| formula | space group | system | functional | remark | E_form [eV] |
|---|---|---|---|---|---|
| WMoIrAg | Pmm2 | neutral tungsten on the silver site (W_Ag) (next to 4 Ag, 6 Mo and 2 W), vs. pure elements, 32 atoms/cell | PET-OMat-S (machine-learned potential) | - | -0.60 |
| Hf2MoGa5 | I4/mmm | neutral vacancy on the molybdenum sublattice (V_Mo), vs. pure elements, 32 atoms/cell | HSE | doubtful: it includes the strain energy of another functional's geometry | 0.10 |